Computed values

At the r2SCAN+rVV10 level, methoxo(methyl)bis(methylcyclopentadienyl)hafnium adsorbed on a full inhibitor layer of bis(dimethylamino)dimethylsilane (bound by SiMe2(NMe2)2 + H* → SiC4H12N* + C2H7N; 2.1 per nm²), less one molecule per cell, on amorphous SiO2 with 4.1 OH/nm² (1.45 nm² of surface per supercell) (remark: not checked against measurements; one patch of a glass that a learned potential made; the reference layer relaxed to a lower form; the slab has a lower form) shows a molecular adsorption energy (negative if bound) of -0.93 eV.